DFT results

ordered Si0.875Ge0.125 in P-43m, #215 ((001) biaxial strain, ε = -1.2%) was studied in Tersoff (force field), where its energy difference ΔE with respect to the unstrained lattice equals 2.690 meV atom⁻¹ and its half-trace of the in-plane stress tensor (compression negative) equals -1.764 GPa.
ordered Ga0.75Al0.25N in Pm, #6 ((001) biaxial strain, ε = +1%) was studied in PET-OMat-S (machine-learned potential), where its energy difference ΔE with respect to the unstrained lattice equals 2.625 meV atom⁻¹ and its half-trace of the in-plane stress tensor (compression negative) equals 3.668 GPa.
NaPb3 in P4/mmm (-1.5% biaxial strain in the (110) plane) was studied in SevenNet-0 (machine-learned potential) (remark: doubtful), where its energy difference ΔE with respect to the unstrained lattice equals 1.684 meV atom⁻¹ and its half-trace of the in-plane stress tensor (compression negative) equals -0.593 GPa.
Within DFT-PBEsol, kesterite-type Cu2ZnSnSe4 ((100) biaxial strain, ε = +2%) is found to have an energy difference ΔE with respect to the unstrained lattice of 3.642 meV atom⁻¹ and a half-trace of the in-plane stress tensor (compression negative) of 1.330 GPa.
In2GaBAs4 in I-4 (-2% biaxial strain in the (100) plane) was studied in PET-OMat-S (machine-learned potential), where its energy difference ΔE with respect to the unstrained lattice equals 6.200 meV atom⁻¹ and its half-trace of the in-plane stress tensor (compression negative) equals -2.179 GPa.
Within PBE+D3(BJ), WSSe in P-3m1 (+2.4% uniaxial strain along [1-100], other dimensions held) is found to have an energy difference ΔE with respect to the unstrained lattice of 6.874 meV atom⁻¹ and a uniaxial stress σ (positive in tension) of 5.027 GPa.
rock-salt YN in Fm-3m (+1.6% uniaxial strain along [110], other dimensions held) was studied in RPBE, where its energy difference ΔE with respect to the unstrained lattice equals 3.577 meV atom⁻¹ and its uniaxial stress σ (positive in tension) equals 4.688 GPa.
Zn4SnSiO8 in F-43m (+2.4% shear strain between [110] and [001]) was studied in rigid-ion Morse (force field), where its energy difference ΔE with respect to the unstrained lattice equals 1.543 meV atom⁻¹ and its σ_shear equals 1.971 GPa.
TaW6Mo in R-3m, #166 (under +2.25% shear between [0001] and [1-100]) was studied in EAM (force field), where its energy difference ΔE with respect to the unstrained lattice equals 3.517 meV atom⁻¹ and its σ_shear equals 3.116 GPa.
CdHgSSe in P3m1, #156 ((0001) biaxial strain, ε = +2%) was studied in DFT-PBE, where its energy difference ΔE with respect to the unstrained lattice equals 5.362 meV atom⁻¹ and its half-trace of the in-plane stress tensor (compression negative) equals 1.572 GPa.
Within CHGNet 0.3.0 (machine-learned potential), high quartz (SiO2) (under +2.4% shear between [0001] and [11-20]) is found to have an energy difference ΔE with respect to the unstrained lattice of 0.544 meV atom⁻¹ and a σ_shear of 0.547 GPa.
Na2Zn2SiSe in P4mm, #99 ((001) biaxial strain, ε = +3%) was studied in DFT-PBEsol, where its energy difference ΔE with respect to the unstrained lattice equals 8.627 meV atom⁻¹ and its half-trace of the in-plane stress tensor (compression negative) equals 2.315 GPa.
beta-Ge3N4 in P63/m (+0.5% biaxial strain in the (0001) plane) was studied in PET-OMAD-S (machine-learned potential), where its energy difference ΔE with respect to the unstrained lattice equals 0.771 meV atom⁻¹ and its half-trace of the in-plane stress tensor (compression negative) equals 1.985 GPa.
Within MACE-MPA-0 (machine-learned potential), Hf2TiCN2 in I4mm, #107 ((001) biaxial strain, ε = +0.5%) is found to have an energy difference ΔE with respect to the unstrained lattice of 1.043 meV atom⁻¹ and a half-trace of the in-plane stress tensor (compression negative) of 2.933 GPa.
ordered Sn0.25Ge0.125Si0.625 in Cm, #8 ([100] axis strained uniaxially by +2%) was studied in MACE-MPA-0 (machine-learned potential), where its energy difference ΔE with respect to the unstrained lattice equals 2.615 meV atom⁻¹ and its uniaxial stress σ (positive in tension) equals 1.739 GPa.
LaY in P-6m2, #187 ((0001) biaxial strain, ε = +2.4%) was studied in DFT (LDA) (remark: doubtful), where its energy difference ΔE with respect to the unstrained lattice equals 7.721 meV atom⁻¹.
Na4AsBr in I4/mmm (-1% biaxial strain in the (001) plane) was studied in vdW-DF-C09, where its energy difference ΔE with respect to the unstrained lattice equals 0.785 meV atom⁻¹ and its half-trace of the in-plane stress tensor (compression negative) equals -0.451 GPa.
Within PBE+D3(BJ), TaWSe4 in C2/m (+3% biaxial strain in the (100) plane, other dimensions held) is found to have an energy difference ΔE with respect to the unstrained lattice of 23.04 meV atom⁻¹ and a half-trace of the in-plane stress tensor (compression negative) of 5.768 GPa.
Within DFT-PBEsol, ordered NiGe0.125Si0.875 in Cm, #8 ((001) biaxial strain, ε = -0.8%) (remark: doubtful) is found to have an energy difference ΔE with respect to the unstrained lattice of 1.349 meV atom⁻¹.
Within SevenNet-l3i5+D3(BJ) (machine-learned potential), ordered GaSe0.625S0.375 in Cm, #8 ((100) biaxial strain, ε = -3.6%) is found to have an energy difference ΔE with respect to the unstrained lattice of 26.08 meV atom⁻¹ and a half-trace of the in-plane stress tensor (compression negative) of -5.212 GPa.
Within PET-OMAD-S (machine-learned potential), Ba2CaNb3O9 in Cmmm, #65 ([100] axis strained uniaxially by -2%) is found to have an energy difference ΔE with respect to the unstrained lattice of 3.306 meV atom⁻¹ and a uniaxial stress σ (positive in tension) of -3.930 GPa.
ordered Sn0.25Si0.75O2 in C2, #5 ((001) biaxial strain, ε = +1.5%) was studied in DFT-PBEsol, where its energy difference ΔE with respect to the unstrained lattice equals 0.253 meV atom⁻¹ and its half-trace of the in-plane stress tensor (compression negative) equals 0.443 GPa.
Within rigid-ion Morse (force field), BaCaTiO4 in I4mm (-0.8% biaxial strain in the (100) plane) is found to have an energy difference ΔE with respect to the unstrained lattice of 1.033 meV atom⁻¹ and a half-trace of the in-plane stress tensor (compression negative) of -1.504 GPa.
ScZnAlO4 in R3m, #160 ((0001) biaxial strain, ε = +1%) was studied in rigid-ion Morse (force field), where its energy difference ΔE with respect to the unstrained lattice equals 1.950 meV atom⁻¹ and its half-trace of the in-plane stress tensor (compression negative) equals 2.870 GPa.